Calculated properties

A nanosheet of BiSbSeTe2 (R3m, no. 160) (number of layers: 3) was studied in PBE+D3(BJ), where its average distance from each atom to its closest neighbor equals 3.010 Å, its out-of-plane distance between the outermost atoms equals 26.87 Å and its mean layer spacing equals 9.865 Å.
The (11-20) facet of MgCd3Se2Te2 (P3m1, no. 156) (t_film = 6.8 Å) was studied in DFT (PBE), where its average distance from each atom to its closest neighbor equals 2.671 Å, its film thickness t from the outermost nuclear positions equals 5.118 Å and its closest atom–atom distance equals 2.520 Å.
The (11-20) facet of CdZnSe2 (R3m, no. 160) (t_film = 4.1 Å) was studied in DFT (LDA), where its average distance from each atom to its closest neighbor equals 2.395 Å, its film thickness t from the outermost nuclear positions equals 2.683 Å and its closest atom–atom distance equals 2.338 Å.
Within DFT (PBEsol), the (110) facet of Ge2N2O (Cmc21, no. 36) (t_film = 14.8 Å) is found to have an average distance from each atom to its closest neighbor of 1.796 Å, a film thickness t from the outermost nuclear positions of 13.23 Å and a closest atom–atom distance of 1.746 Å.
Within DFT (PBE), the (11-20) facet of MgCdZnO3 (P3m1, no. 156) (t_film = 5.0 Å) is found to have an average distance from each atom to its closest neighbor of 1.954 Å, a film thickness t from the outermost nuclear positions of 3.735 Å and a closest atom–atom distance of 1.877 Å.
Within DFT (LDA), the (010) facet of CeRhAs (Pnma, no. 62) (t_film = 8.6 Å) is found to have an average distance from each atom to its closest neighbor of 2.519 Å, a film thickness t from the outermost nuclear positions of 6.836 Å and a closest atom–atom distance of 2.450 Å.
The (101) surface of RuNiSi4 (P4/mmm) (6.4 Å film) was studied in DFT (r2SCAN), where its average distance from each atom to its closest neighbor equals 2.303 Å, its film thickness t from the outermost nuclear positions equals 4.466 Å and its closest atom–atom distance equals 2.243 Å.
The (100) surface of Pb2SSe (P4/nmm) (6.4 Å film) was studied in DFT (r2SCAN), where its average distance from each atom to its closest neighbor equals 2.699 Å, its film thickness t from the outermost nuclear positions equals 4.230 Å and its closest atom–atom distance equals 2.507 Å.
Within DFT (PBE), the (11-20) facet of NaCaLaI6 (P312, no. 149) (t_film = 15.9 Å) is found to have an average distance from each atom to its closest neighbor of 3.112 Å, a film thickness t from the outermost nuclear positions of 15.62 Å and a closest atom–atom distance of 2.949 Å.
The (100) facet of Pd3Cu (I4/mmm, no. 139) (t_film = 7.6 Å) was studied in DFT (PBEsol), where its average distance from each atom to its closest neighbor equals 2.641 Å, its film thickness t from the outermost nuclear positions equals 5.674 Å and its closest atom–atom distance equals 2.601 Å.
Within DFT (r2SCAN), the (001) facet of ullmannite (nickel antimonide sulfide) (t_film = 8.8 Å) is found to have an average distance from each atom to its closest neighbor of 2.362 Å, a film thickness t from the outermost nuclear positions of 7.528 Å and a closest atom–atom distance of 2.254 Å.
Within DFT (r2SCAN), the (11-20) facet of HgZnSSe (P3m1, no. 156) (t_film = 4.1 Å) is found to have an average distance from each atom to its closest neighbor of 2.338 Å, a film thickness t from the outermost nuclear positions of 2.441 Å and a closest atom–atom distance of 2.256 Å.